Q: What does HSE give for the (100) AcOPZn surface (P4/nmm) (6.1 Å thick film)?
A: The surface energy is 0.97 J/m^2.

Q: What does PET-MAD-S 1.6 (machine-learned potential) give for the (010) Ca$_2$GaPt$_2$Sn$_3$ surface (Cm) (4.4 Å thick film)?
A: The surface energy is 0.97 J/m^2.

Q: What does HSE give for the (010) surface of In2AlSb3 (Cmc21) (9.1 Å film) (remark: doubtful: it includes the strain energy of another functional's geometry)?
A: The surface energy is 0.29 J/m^2.

Q: What does HSE give for the (110) Co$_4$RuZr$_5$ surface (P4/mmm) (6.7 Å thick film) (remark: doubtful: it includes the strain energy of another functional's geometry)?
A: The surface energy is 2.15 J/m^2.